| crystal | symmetry | system | method | remark | mean defect-induced phonon scattering rate at 2 THz [ns⁻¹] | mean defect-induced phonon scattering rate at 3 THz [ns⁻¹] | mean defect-induced phonon scattering rate at 4 THz [ns⁻¹] | mean defect-induced phonon scattering rate at 6 THz [ns⁻¹] | mean defect-induced phonon scattering rate at 8 THz [ns⁻¹] | mean defect-induced phonon scattering rate at 12 THz [ns⁻¹] |
|---|---|---|---|---|---|---|---|---|---|---|
| 4H-SiC | P63mc | W on Si's site, 4H polytype, quasi-cubic (k) Si site, charge +2, no free-carrier scattering, 1e20 defects/cm³ | r²SCAN + T-matrix and Boltzmann transport | this method missed its lab check on dopants that give free carriers; the defect's scattering is probably a little low | 3.9 | 58 | 620 | 150 | 89 | 94 |